First-principles data

Calculations on Ti2ZnSn (space group I4/mmm) with DFT (PBEsol) yield a lowest zone-center optical phonon frequency (negative if imaginary) of 153.0 cm⁻¹. With HSE06 hybrid DFT, we obtain for the (100) surface of Au3GaSn (space group P21/m) (10.9 Å film) a calculated energy gap of 0.00 eV. With HSE06 hybrid DFT, we obtain for K2MnH6 (space group Fm-3m) a net magnetization of 0.33 μ_B/atom. Calculations on the Ga$_{\mathrm{Ge}}$ defect in monoclinic CaAu$_2$GeS$_2$Se$_2$ (space group C2) (1-in-4 replacement) with r2SCAN+D3(BJ) yield an a-axis lattice constant of 10.37 Å, a cell length b of 7.096 Å, a unit-cell edge length c of 6.572 Å, an average distance from the dopant site to its 4 nearest neighbors of 2.354 Å and a ΔV/V (per-atom volumes) of -2.998 %. Calculations on the neutral Vac$_{\mathrm{B}}$ defect in orthorhombic LaOs$_2$B$_2$ (space group Fddd) (30-atom host supercell) with r2SCAN meta-GGA yield an average outward displacement of the defect's nearest neighbors of -0.153 Å and a maximum host-atom displacement Δr$_{max}$ of 0.253 Å. Calculations on the (010) surface of PtAg (space group Pmmn) (4.7 Å film) with rMS-RPBEl yield a work function φ of 5.11 eV. Calculations on Al substituting for Sn in SnGe9 (space group I-4m2) (1 in 5) with GFN1-xTB (tight binding) yield an average DOS within approximately ±0.4 eV of the Fermi level of 0.123 states/eV per atom. Calculations on orthorhombic NaCNS (space group Pnma) with HSE12s yield a calculated E$_g$^dir of 5.386 eV.